crystal & method & remark & result \\
\hline
Se atom at an interstitial site inside a suspended 1T-PtSe$_2$ monolayer & DFT-HSE06 & depends on the cell's size; the same atoms are lower as another defect; a hybrid suits the metal reservoir poorly; not checked against measurements & neutral defect formation energy relative to bulk Se 3.10 eV; neutral defect formation energy (Pt-rich) 3.88 eV; neutral defect formation energy (Se-rich) 3.10 eV \\
Ni_S point defect in suspended monolayer 2H-WS$_2$ & r2SCAN+rVV10 & a lower bound, as the guest's own compounds aren't counted; not checked against measurements & formation energy of the neutral defect under W-rich conditions, with μ_Ni referenced to fcc Ni 2.43 eV; formation energy of the neutral defect under S-rich conditions, with μ_Ni referenced to fcc Ni 3.70 eV \\
Cu on Mo's site in free-standing monolayer 2H-MoTe2 & r2SCAN+rVV10 & not checked against measurements & neutral formation energy relative to fcc Cu and bcc Mo 3.31 eV \\
N_S point defect in suspended monolayer 2H-MoS$_2$ & DFT-HSE06 & not checked against measurements & neutral-defect formation energy versus N$_2$(g) and α-S 2.27 eV \\
Cu_Mo point defect in suspended monolayer 2H-MoSe$_2$ & DFT-HSE06 & not checked against measurements & neutral formation energy relative to fcc Cu and bcc Mo 5.17 eV \\
Sn on Hf's site in free-standing monolayer 1T-HfSe2 & rev-vdW-DF2 & not checked against measurements & formation energy when neutral (from α-Sn and hcp Hf) 3.49 eV \\
h-BN (monolayer, freestanding) with In_B and an adjacent H adatom & rev-vdW-DF2 & depends on the cell's size; not checked against measurements & formation energy when neutral (from solid In, H2 gas and α-B) 5.39 eV \\
Sn_W-V_Se defect pair in a free-standing 2H-WSe$_2$ monolayer & DFT-HSE06 & not checked against measurements & formation energy when neutral (from α-Sn, bcc W and solid Se) 6.24 eV \\
interstitial Zr inside the layer in free-standing monolayer 1T-ZrSe2 & rev-vdW-DF2 & depends on the cell's size; the same atoms are lower as another defect; not checked against measurements & formation enthalpy of the neutral defect relative to hcp Zr 0.55 eV; neutral defect formation energy (Zr-rich) 0.55 eV; neutral defect formation energy (Se-rich) 4.45 eV \\
intralayer interstitial Se_i in unsupported monolayer InSe & r2SCAN+rVV10 & not checked against measurements & neutral defect formation energy relative to bulk Se 0.04 eV; neutral defect formation energy (In-rich) 1.24 eV; neutral defect formation energy (Se-rich) 0.04 eV \\